DFT results

Formula & Symmetry & Case & Functional & Remark & Relaxed ΔW$_{sep}$ per Ti atom (bulk-to-surface E$_{seg}$, negative if embrittling) [eV] & Relaxed (W$_{sep}$ − W$_{sep}$,pure)/W$_{sep}$,pure [%] \\
\hline
Co & P6$_{3}$/mmc, No. 194 & (0001) cleavage with Ti replacing Co atoms at the fracture plane, 4.78 Ti atoms/nm² (1 per 4 primitive surface cells), charge-neutral supercell, cleaved between atomic layers 1.98 Å apart & r2SCAN on rescaled PBEsol geometries & the same calculation in PBEsol missed its lab check & -0.12 & -2.0 \\